Calculated properties

Within r²SCAN+rVV10, tetragonal Ag2ZnSiTe4 (I-4) is found to have a formation enthalpy of -0.2 eV/atom.

Within r²SCAN, scheelite CaWO4 is found to have a formation enthalpy of -2.9 eV/atom. Experimentally, it has a formation enthalpy of -381.5 kcal/mol (298 K, hydrogen reduction equilibrium).

A chemically disordered alloy of Ta0.75Nb0.25ON (P21/c) was studied in r²SCAN, where its formation enthalpy equals -2.1 eV/atom.

A chemically disordered alloy of Cu2ZnSi0.333Ge0.667Te4 (I-42m) was studied in r²SCAN+rVV10, where its formation enthalpy equals -0.2 eV/atom.

Within r²SCAN, a chemically disordered alloy of La3Ir0.75Nb0.25O7 (Cmcm) is found to have a formation enthalpy of -3.0 eV/atom.

Within r²SCAN+U, a random alloy of V0.5Al1.5O3 (R-3c) is found to have a formation enthalpy of -3.1 eV/atom.

Within r²SCAN, a chemically disordered alloy of Cu2Si0.25Ge0.75Se3 (Cc) is found to have a formation enthalpy of -0.3 eV/atom.

BaLa2ZnS5 (I4/mcm) was studied in r²SCAN, where its formation enthalpy equals -2.2 eV/atom.

Within r²SCAN, a chemically disordered alloy of Pd0.746Pt0.254 (Fm-3m) is found to have a formation enthalpy of 0.0 eV/atom.

Within r²SCAN, cementite-type Co3C is found to have a formation enthalpy of 0.2 eV/atom. Experiment gives it a formation enthalpy of 3.95 kcal/mol, or 0.0428 eV/atom (298 K).

Within r²SCAN+rVV10, IrBi2 (C2/m) is found to have a formation enthalpy of 0.0 eV/atom.

Within r²SCAN, a chemically disordered alloy of In2SiGeO7 (C2/m) is found to have a formation enthalpy of -2.2 eV/atom.

A random alloy of Mg0.5Ca0.5CN2 (R-3m) was studied in r²SCAN, where its formation enthalpy equals -0.9 eV/atom.

A chemically disordered alloy of Y0.238Hf0.762NiAl (P-62m) was studied in r²SCAN, where its formation enthalpy equals -0.6 eV/atom.

hexagonal ThPtIn (P-62m) was studied in r²SCAN, where its formation enthalpy equals -1.1 eV/atom.

Within r²SCAN, a random alloy of Cu2GeSe2.267S0.733 (Imm2) is found to have a formation enthalpy of -0.3 eV/atom.